formula & system & functional & remark & result \\
\hline
the gas-phase dissociative electron attachment e⁻ + NbFCl3 → NbCl3⁻ + F & - & PBE0-D3(BJ)//ωB97X-D3(BJ) & not checked against measurements & 0 K thermochemical threshold energy 3.37 eV \\
gaseous NbO(OH) & name: hydroxooxoniobium & ωB97X-D3(BJ) & - & harmonic vibrational frequency of mode 1 of 6 (ascending order) 190 cm⁻¹; harmonic vibrational frequency of mode 2 of 6 (ascending order) 333 cm⁻¹; harmonic vibrational frequency of mode 3 of 6 (ascending order) 497 cm⁻¹; harmonic vibrational frequency of mode 4 of 6 (ascending order) 695 cm⁻¹; harmonic vibrational frequency of mode 5 of 6 (ascending order) 1034 cm⁻¹; harmonic vibrational frequency of mode 6 of 6 (ascending order) 3961 cm⁻¹ \\